Simulation summary

RPBE gives ReAl6 (space group Cmcm) (remark: not checked against measurements) a square of the intraband plasma energy along the a axis of 4.83 eV², a (ħω_p,b)² of 11.0 eV² and a squared Drude plasma frequency (ħω_p)² along c of 11.7 eV².
DFT-r2SCAN predicts that Al2Ti (space group Cmmm) (with the a axis shorter than b) (remark: not checked against measurements) has a square of the intraband plasma energy along the a axis of 16.9 eV², a (ħω_p,b)² of 12.1 eV² and a squared Drude plasma frequency (ħω_p)² along c of 9.25 eV².
r2SCAN + SOC gives PdY (space group Cmcm) (remark: not checked against measurements) a square of the intraband plasma energy along the a axis of 22.4 eV², a (ħω_p,b)² of 13.0 eV² and a squared Drude plasma frequency (ħω_p)² along c of 31.7 eV².
DFT-r2SCAN predicts that hexagonal RhB (remark: not checked against measurements) has a square of the intraband plasma energy along the a axis of 20.9 eV² and a squared Drude plasma frequency (ħω_p)² along c of 28.0 eV².
r2SCAN + SOC predicts that hexagonal ReB2 (space group P63/mmc) (remark: not checked against measurements) has a square of the intraband plasma energy along the a axis of 19.9 eV² and a squared Drude plasma frequency (ħω_p)² along c of 72.4 eV².
RPBE predicts that PdBi (space group P63/mmc) (remark: not checked against measurements) has a square of the intraband plasma energy along the a axis of 47.2 eV² and a squared Drude plasma frequency (ħω_p)² along c of 38.2 eV².
DFT-r2SCAN predicts that VRh3 (space group Pm-3m) (remark: not checked against measurements) has a squared intraband plasma frequency in energy units, ħ²ω_p² of 31.9 eV².
DFT-PBEsol gives Al2Mg (space group I4_1/amd) (remark: not checked against measurements) a square of the intraband plasma energy along the a axis of 82.1 eV² and a squared Drude plasma frequency (ħω_p)² along c of 72.8 eV².
RPBE gives TiRh3 (space group Pm-3m) (remark: not checked against measurements) a squared intraband plasma frequency in energy units, ħ²ω_p² of 34.3 eV².
RPBE predicts that C15 Al2Ca (space group Fd-3m) (remark: not checked against measurements) has a squared intraband plasma frequency in energy units, ħ²ω_p² of 34.8 eV².
RPBE predicts that Ta2N (space group P-3m1) (remark: not checked against measurements) has a square of the intraband plasma energy along the a axis of 29.9 eV² and a squared Drude plasma frequency (ħω_p)² along c of 47.2 eV².
r2SCAN + SOC predicts that A15 Mo3Ge (space group Pm-3n) (remark: not checked against measurements) has a squared intraband plasma frequency in energy units, ħ²ω_p² of 32.8 eV².
DFT-r2SCAN predicts that Heusler AlHfNi2 (remark: not checked against measurements) has a squared intraband plasma frequency in energy units, ħ²ω_p² of 22.6 eV².
RPBE predicts that Al2Pd (space group Fm-3m) (remark: not checked against measurements) has a squared intraband plasma frequency in energy units, ħ²ω_p² of 67.4 eV².
DFT-PBEsol predicts that δ-SnAu (space group P6_3/mmc) (remark: not checked against measurements) has a square of the intraband plasma energy along the a axis of 57.5 eV² and a squared Drude plasma frequency (ħω_p)² along c of 47.0 eV².
RPBE predicts that CsCl-type RuSi (remark: not checked against measurements) has a squared intraband plasma frequency in energy units, ħ²ω_p² of 32.0 eV².
DFT-PBEsol predicts that alpha-YAl3 (remark: not checked against measurements) has a square of the intraband plasma energy along the a axis of 13.3 eV² and a squared Drude plasma frequency (ħω_p)² along c of 29.7 eV².
DFT-PBEsol predicts that Ni3Sb (space group Pmmn) (with b the longer of the a and b axes) (remark: not checked against measurements) has a square of the intraband plasma energy along the a axis of 32.1 eV², a (ħω_p,b)² of 16.4 eV² and a squared Drude plasma frequency (ħω_p)² along c of 23.2 eV².
DFT-PBEsol gives θ-TaN (space group P-6m2) (remark: not checked against measurements) a square of the intraband plasma energy along the a axis of 1.28 eV² and a squared Drude plasma frequency (ħω_p)² along c of 0.859 eV².
r2SCAN + SOC gives InAgLi2 (space group F-43m) (remark: not checked against measurements) a squared intraband plasma frequency in energy units, ħ²ω_p² of 55.9 eV².
r2SCAN + SOC gives YNi4B (space group P6/mmm) (remark: not checked against measurements) a square of the intraband plasma energy along the a axis of 7.85 eV² and a squared Drude plasma frequency (ħω_p)² along c of 23.6 eV².
DFT-r2SCAN predicts that L12 LuAl3 (space group Pm-3m) (remark: not checked against measurements) has a squared intraband plasma frequency in energy units, ħ²ω_p² of 38.6 eV².
RPBE predicts that L12 Ir3Sc (space group Pm-3m) (remark: not checked against measurements) has a squared intraband plasma frequency in energy units, ħ²ω_p² of 38.5 eV².
r2SCAN + SOC predicts that In2IrLi (space group Fm-3m) (remark: not checked against measurements) has a squared intraband plasma frequency in energy units, ħ²ω_p² of 44.1 eV².